{"compound": "rutile WO2", "space_group": "P42/mnm", "system": "(100) surface, 7.5 Å film", "method": "DFT-PBEsol", "remark": "doubtful: it includes the strain energy of another functional's geometry", "surface energy [J/m²]": 1.8}
{"compound": "GaAl3AsSb3", "space_group": "R3m, rhombohedral", "method": "PET-OMat-S (machine-learned potential)", "formation energy [eV per atom]": -0.2}